bare W(110) slab, reaction HfCp(OMe)3 → C8H13HfO3* + H* (by C-H scission; HfCp(OMe)3 = (cyclopentadienyl)trimethoxohafnium) at a full inhibitor layer of aniline (bound by aniline → C6H6N* + ½ H2; 2.7 per nm²), in-plane cell area 1.48 nm² / r²SCAN+rVV10 (remark: not checked against measurements) / energy of the transition state with respect to the separated reactants: 0.22 eV / activation barrier from the adsorbed state: 1.14 eV / ΔE_TS, inhibited minus uninhibited surface, each at its best site: 3.52 eV / ΔE_rxn (separated reactants → adsorbed products): -1.15 eV